DFT (r2SCAN) run on LuSc₃C₂F₄ (Cm, no. 8) (remark: doubtful: it relaxed to a cell whose proportions differ from the given one's by over 8%) finished: conduction-band effective mass = 0.64 m0
DFT (PBEsol) run on CaPdNi₂ (R3̄m, no. 166), neutral Ca vacancy defect (6-fold site), 36-atom simulation cell, with respect to the elemental phases finished: energy of formation = 3.84 eV
vdW-DF2 run on BaVAs₂O₈ (C2/m, no. 12) (remark: doubtful: it includes the strain energy of another functional's geometry) finished: E_f = -2.04 eV/atom
hybrid DFT (HSE06) run on BeCdO₂ (I4̄2d, no. 122), N on the O site, N doping level: 3.12% finished: theoretical largest Eg near the Fermi energy = 2.071 eV, theoretical energy gap between occupied and unoccupied states = 2.071 eV, cell spin magnetic moment = 1 μB, largest atomic spin magnetic moment = 0.553 μB
DFT (r2SCAN) run on Cu₄NiAgAl₆ (I4/mmm, no. 139) finished: volume = 13.2 A^3/atom
DFT (r2SCAN) run on Sn₄PtSe₁₀ (P3̄m1, no. 164), neutral interstitial Se, 45-atom simulation cell, with respect to the elemental phases (remark: doubtful: it includes the strain energy of another functional's geometry) finished: energy of formation = 1.58 eV
DFT (r2SCAN) run on Ti₂AgAl₃ (P3m1, no. 156) finished: a = 2.923 Å, unit-cell edge length c = 13.52 Å, mass density = 4.723 g/cc, mean nearest-neighbour (NN) spacing = 2.797 Å, minimum distance between any two atoms = 2.778 Å
hybrid DFT (HSE06) run on CuAg₃Cd₂Ge₂S₄Se₄ (C2, no. 5) finished: average nearest-neighbor distance around Cu (CN = 4) = 2.416 Å, average nearest-neighbor distance around Ag (CN = 4) = 2.591 Å
DFT-LDA run on (112̄0) InGa₄P₂Sb₃ surface (R3m, no. 160), 4.2 Å thick layer finished: valence band maximum below the vacuum level = 5.26 eV
DFT (r2SCAN) run on (100) KGeNO surface (Pca2₁, no. 29), 14.4 Å thick layer finished: electron affinity (EA) = 2.13 eV
rVV10 run on Li₂IrI₂Br₄ (C2/m, no. 12) finished: volume = 27.2 A^3/atom
DFT (PBEsol) run on Ba2AuSe (Pmmn), (100) surface, 9.1 Å film finished: work function = 2.49 eV
DFT-LDA run on Li₈Te₃S (Pm3̄m, no. 221) (remark: doubtful: it includes the strain energy of another functional's geometry) finished: energy relative to the composition-weighted average of Li₂S and Li₂Te in their Fm3̄m forms = 27.54 meV atom⁻¹
N12 run on TiVNi₂SiGe₃ (C2/m, no. 12) finished: density of states within about 0.4 eV of the Fermi energy = 0.647 states/eV per atom
r²SCAN+SOC run on (010) CuGe₂As₃ surface (Imm2, no. 44), 5.9 Å thick layer finished: γ_surf = 0.68 J m-2
r²SCAN+D3(BJ) run on Sr₂ScZrO₆ (C2/m, no. 12) finished: density of states within about 0.4 eV of the Fermi energy = 0.861 states/eV per atom